| Formula | Symmetry | System | Method | Result |
|---|---|---|---|---|
| Fe2Pt3Ni2 | Cm | -3% biaxial strain in (010), no Poisson relaxation | DFT (r2SCAN) | magnetic moment per atom 1.19 μB per atom |
| La4BiSbSe2 | P2/m | - | hybrid DFT (HSE06) | formation energy per atom -1.80 eV atom⁻¹ |